We ran DFT-r2SCAN on the SiSn(100) surface (Pmm2) (14.9 Å layer with hydrogen surface passivation) and found that its ionisation energy is 4.6 eV.

When the Zn$_4$CdMgO$_6$(010) surface (Cm) (15.1-Å-thick slab) is calculated with DFT-PBE, the ionisation energy is 6.3 eV.

We ran DFT-PBEsol on the Ta$_2$O$_5$(010) surface (Pmmn) (6.6-Å-thick slab) and found that its ionisation energy is 5.7 eV.

When the TiGe$_2$O$_6$(001) surface (C2) (17.6-Å-thick slab) is calculated with DFT-HSE06, the ionisation energy is 9.4 eV.